r2SCAN+rVV10 predicts that CsMnI3 [P63/mmc] has a magnetic moment of 0.00 μB per atom.
r2SCAN+rVV10 gives MnCrS2Cl [Pnma, orthorhombic] a density of 3.65 g/cm³, an energy above competing phases of 144 meV/atom and a cohesive energy of 4.07 eV/atom.
a study of an altermagnet's splitting in HSE06 (with r2SCAN+U+rVV10's k-mesh correction) gives MnFeF4 [I41md, tetragonal] a mean altermagnetic splitting in HSE06 of 0.020 eV.
PBE gives Ba3TlO [Pm-3m, cubic] a volume of 33.8 Å³ per atom.
r2SCAN predicts that RbAuF2 [P4/mmm, tetragonal] has a formation energy of -1.86 eV per atom.
r2SCAN gives Zr6AuPb [Pm-3, cubic] a magnetic moment of 0.00 μB per atom.
r2SCAN+rVV10 predicts that Dy3TiBi5 [Pbcm, orthorhombic] has a bulk modulus of 62 GPa.
r2SCAN+U predicts that Sr2La4Ni3O11 [Immm, orthorhombic] has a magnetic moment of 0.00 μB per atom.
r2SCAN predicts that AgSrI [Pnma, orthorhombic] has a bulk modulus of 28 GPa.
r2SCANh predicts that MnAl2Te4 [I-42m, tetragonal] has a formation energy of -0.64 eV per atom.
r2SCAN+U fit to orders, Monte Carlo predicts that TlPdCrF6 [F-43m, cubic] has a Curie temperature by the fit to orders of 150 K.
r2SCAN predicts that MnFeB2 [Pmc21, orthorhombic] has a volume of 8.3 Å³ per atom.